DFT results

PBEsol gives ordered Sn0.25Ge1.75C in P3m1 (-0.5% uniaxial strain along [11-20]) a calculated band gap of 0.00 eV.